Computed values

When C$_{24}$H$_{22}$N$_{8}$O$_{8}$Zn in P-1, No. 2 is calculated with r2SCAN+rVV10, the electron density of states mass is 6.4 m_e, the effective density of conduction states at 300 K is 4e+20 per cm³, the distance to the next conduction band is 0.15 eV, the hole mass is 8.8 m_e, the hole density of states mass is 10 m_e and the effective density of valence states at 300 K is 8.2e+20 per cm³.
When C$_{13}$H$_{7}$Cl$_{2}$FO$_{2}$ in P2$_{1}$, No. 4 is calculated with r2SCAN+rVV10, the electron density of states mass is 5.2 m_e, the effective density of conduction states at 300 K is 3e+20 per cm³, the distance to the next conduction band is 0.01 eV, the hole mass is 22 m_e, the hole density of states mass is 9.7 m_e and the effective density of valence states at 300 K is 7.6e+20 per cm³.